Simulation summary

G0W0@ωB97X-D3(BJ)//ωB97X-D3(BJ) predicts that gaseous BF3(py) (name: trifluoro(pyridine)boron) (remark: not checked against measurements) has an ionisation energy of occupied level 17, counted from the highest, degenerate levels grouped of 22.0 eV, an ionisation energy of occupied level 18, counted from the highest, degenerate levels grouped of 25.6 eV, an ionisation energy of occupied level 19, counted from the highest, degenerate levels grouped of 26.6 eV, an ionisation energy of occupied level 20, counted from the highest, degenerate levels grouped of 30.9 eV, an ionisation energy of occupied level 21, counted from the highest, degenerate levels grouped of 35.7 eV and an ionisation energy of occupied level 22, counted from the highest, degenerate levels grouped of 36.8 eV.
G0W0@ωB97X-D3(BJ)//ωB97X-D3(BJ) gives gaseous C2F5COF (name: pentafluoropropionyl fluoride) (remark: not checked against measurements) an ionisation energy of occupied level 17, counted from the highest, degenerate levels grouped of 34.8 eV, an ionisation energy of occupied level 18, counted from the highest, degenerate levels grouped of 39.3 eV and an ionisation energy of occupied level 19, counted from the highest, degenerate levels grouped of 40.5 eV.